At the r2SCAN level, Cd1 Mg1 Se2 [P-4m2, #115] shows a Voigt–Reuss–Hill shear modulus of 16.46 GPa, a Young's modulus (Voigt–Reuss–Hill average) of 44.59 GPa, a highest Γ-point phonon frequency of the simulation cell of 288.4 cm⁻¹, an energy of mixing ΔE_mix (reference states: MgSe and CdSe, both in space group F-43m) of 1.663 meV atom⁻¹, a νH of 0.354 and a longitudinal acoustic velocity (polycrystalline average) of 4.051 km s⁻¹.